Computed values

Calculations on a neutral gallium vacancy defect (VGa) in GaAlPSb (R3m) (28-atom supercell, referenced to the pure elements) with PBE yield an energy of formation of 1.56 eV.
With LDA, we obtain for a neutral gallium vacancy defect (VGa) in gallium(II) sulfide (GaS) (R-3m) (64-atom supercell at +2.4% equibiaxial strain parallel to (0001), S-rich growth conditions) (remark: doubtful: it includes the strain energy of another functional's geometry) an energy of formation of 1.13 eV.
With MACE-MPA-0 (machine-learned potential), we obtain for a neutral chlorine-on-nitrogen antisite (ClN) in La2NCl3 (Ibam) (24-atom supercell, referenced to the pure elements) an energy of formation of 0.93 eV.
With PET-OMat-S+D3(BJ) (machine-learned potential), we obtain for a neutral mercury-on-cadmium antisite (HgCd) in Cs4HgCdTe2 (R-3m) (32-atom supercell under -2% (0001) biaxial strain ({111} of the parent cubic lattice), pure-element chemical potentials) an energy of formation of -0.64 eV.
Calculations on a neutral Zn interstitial in wurtzite ZnSe (P63mc) (36-atom cell, Se-rich) with PBE+D4 (remark: doubtful: it includes the strain energy of another functional's geometry) yield an energy of formation of 3.51 eV.
With rSCAN, we obtain for a neutral hydrogen interstitial (H_i) in gallium nitride (GaN) (N-rich limit, 36-atom supercell) (remark: doubtful: it includes the strain energy of another functional's geometry) an energy of formation of 3.46 eV.
Calculations on a neutral hydrogen interstitial (H_i) in Mg3ZnO4 (P4/mmm) ((001) biaxial strain ε = +1.6%, 32-atom cell, relative to the pure elements) with PBE yield an energy of formation of 2.90 eV.
Calculations on a neutral aluminum-on-gallium antisite (AlGa) in In2GaAlAs4 (Pmm2) (32-atom supercell, referenced to the pure elements) with PBEsol yield an energy of formation of -0.26 eV.
With PBEsol, we obtain for a neutral molybdenum vacancy defect (VMo) in TaMo (Cmmm) (Ta-rich limit, 32-atom supercell) an energy of formation of 3.74 eV.
With SCAN, we obtain for a neutral Mg vacancy in PbMg2S3O12 (P63/m) (36-atom cell, from the pure elements) (remark: doubtful: it includes the strain energy of another functional's geometry) an energy of formation of 9.17 eV.
Calculations on a neutral gallium vacancy defect (VGa) in InGa3N4 (P6_3mc) (32-atom supercell, referenced to the pure elements) with PBE yield an energy of formation of 6.74 eV.
Calculations on a neutral tellurium-on-calcium antisite (TeCa) (next to 6 Te) in Ca4Te3Se (Pm-3m) (32-atom supercell, referenced to the pure elements) with revPBE (remark: doubtful: it includes the strain energy of another functional's geometry) yield an energy of formation of 5.90 eV.
With PBE+D3(BJ), we obtain for a neutral nitrogen vacancy defect (VN) (site 2 of 4) in α-silicon nitride (N-rich limit, 28-atom supercell) (remark: doubtful: it includes the strain energy of another functional's geometry) an energy of formation of 5.79 eV.
With r2SCAN, we obtain for a neutral silicon vacancy defect (VSi) (site 1 of 2) in SnSi3O8 (Cmmm) (24-atom supercell, referenced to the pure elements) an energy of formation of 14.01 eV.
With rVV10, we obtain for a neutral oxygen vacancy defect (VO) (next to 1 Mg, 2 Si and 1 Zn) in MgZnSiO4 (Imma) (28-atom supercell, referenced to the pure elements) (remark: doubtful: it includes the strain energy of another functional's geometry) an energy of formation of 5.71 eV.
With PBEsol, we obtain for a neutral tin vacancy defect (VSn) in half-Heusler HfPdSn (F-43m) (24-atom supercell, referenced to the pure elements) (remark: doubtful: it includes the strain energy of another functional's geometry) an energy of formation of 4.19 eV.
Calculations on a neutral Si-on-Ti antisite in Ti2SiGe (P2/m) (under +1.5% of biaxial strain in the (001) plane (on the ordered crystal's own axes), 24-atom cell, from the pure elements) with PET-OMat-S (machine-learned potential) yield an energy of formation of 1.68 eV.
Calculations on a neutral native aluminum interstitial (Al_i) in InAl3O6 (R-3) (30-atom supercell, referenced to the pure elements) with PBE (remark: doubtful: it includes the strain energy of another functional's geometry) yield an energy of formation of 3.29 eV.
Calculations on a neutral silicon vacancy defect (VSi) (next to 2 Co and 2 Ni) in Co3NiSi8 (Cmmm) (24-atom supercell, referenced to the pure elements) with PBEsol yield an energy of formation of 2.69 eV.
With MACE-MPA-0 (machine-learned potential), we obtain for a neutral titanium vacancy defect (VTi) in ZrTiN2 (R-3m) (32-atom supercell, referenced to the pure elements) an energy of formation of 3.47 eV.
Calculations on a neutral lithium interstitial (Li_i) in Hf2ZrTiO8 (Cmm2) (24-atom supercell, referenced to the pure elements) with PBE yield an energy of formation of -0.72 eV.
With r2SCAN+D3(BJ), we obtain for a neutral tungsten vacancy defect (VW) (next to 5 S and 1 Se) in a sheet of W2MoS5Se (27-atom supercell, referenced to the pure elements) an energy of formation of 6.71 eV.
Calculations on a neutral Ga-on-P antisite (site 2 of 6) in Ga5AlP6 (P3m1) (36-atom cell, from the pure elements) with SevenNet-0 (machine-learned potential) yield an energy of formation of 1.45 eV.
With PBE, we obtain for a neutral hydrogen interstitial (H_i) in hexagonal gallium phosphide (Ga-rich limit, 36-atom supercell) (remark: doubtful) an energy of formation of 1.86 eV.
Calculations on a neutral oxygen vacancy defect (VO) (next to 3 Pd) in Mg2Pd3O8 (P6_3mc) (26-atom supercell, referenced to the pure elements) with PBEsol yield an energy of formation of 1.58 eV.
Calculations on a neutral Ni-on-Cu antisite in L10 NiCu (P4/mmm) (32-atom cell, Ni-rich) with MACE-MPA-0 (machine-learned potential) yield an energy of formation of 0.06 eV.
Calculations on a neutral nitrogen vacancy defect (VN) (next to 3 In and 3 Sc) in Sc3InN4 (R-3m) (32-atom supercell, referenced to the pure elements) with SevenNet-0 (machine-learned potential) yield an energy of formation of 2.21 eV.
With vdW-DF-cx, we obtain for a neutral titanium-on-silicon antisite (TiSi) (site 1 of 2) in HfTiSi2O8 (I-4m2) (36-atom supercell, referenced to the pure elements) (remark: doubtful: it includes the strain energy of another functional's geometry) an energy of formation of -0.52 eV.
With AM05, we obtain for a neutral aluminum vacancy defect (VAl) in Al2AsPO8 (I-4) (24-atom supercell, referenced to the pure elements) (remark: doubtful: it includes the strain energy of another functional's geometry) an energy of formation of 12.77 eV.
With MACE-MPA-0 (machine-learned potential), we obtain for a neutral Ge vacancy (site 6 of 6) in SiGe (Cm) (36-atom cell, Ge-rich) an energy of formation of 2.61 eV.
With MACE-MPA-0 (machine-learned potential), we obtain for a neutral lithium interstitial (Li_i) in ScIn2AlO6 (R3) (40-atom supercell, referenced to the pure elements) an energy of formation of -0.93 eV.
Calculations on a neutral germanium vacancy defect (VGe) in magnesium metagermanate (MgGeO3) (R32) (40-atom supercell, referenced to the pure elements) with SevenNet-0 (machine-learned potential) yield an energy of formation of 9.78 eV.